First-principles data

When orthorhombic tridymite (SiO2) (space group C222_1) (at 4.5 GPa) is calculated with PBEsol, the lowest optical phonon frequency at Γ (imaginary shown as negative) is 56.01 cm^-1.
When L10 VPt (+4.5% biaxial strain in the (100) plane) is calculated with PBEsol, the lowest optical phonon frequency at Γ (imaginary shown as negative) is 129.0 cm^-1.
We ran PBEsol on GaB2NAs2 (space group P3m1) and found that its lowest optical phonon frequency at Γ (imaginary shown as negative) is 104.0 cm^-1.
When Mg3BN3 (space group P63/mmc) is calculated with PET-MAD-S 1.6 (machine-learned potential), the lowest optical phonon frequency at Γ (imaginary shown as negative) is 56.50 cm^-1.
When CaGa2S2Se2 (space group Cccm) (on the lattice of SrGa2S2Se2) is calculated with SevenNet-l3i5 (machine-learned potential), the lowest optical phonon frequency at Γ (imaginary shown as negative) is 33.26 cm^-1.
We ran Stillinger-Weber (force field) on Cd2ZnS2Te (space group I-4m2) and found that its lowest optical phonon frequency at Γ (imaginary shown as negative) is 73.35 cm^-1.
We ran PBEsol on BeHgGe2P4 (space group I-4) and found that its lowest optical phonon frequency at Γ (imaginary shown as negative) is 72.69 cm^-1.
When CsRbLi2ZrSe4 (space group P2) is calculated with PBEsol, the lowest optical phonon frequency at Γ (imaginary shown as negative) is 24.91 cm^-1, the average electronic part of the relative permittivity is 4.255 and the direction-averaged n(0) is 2.063.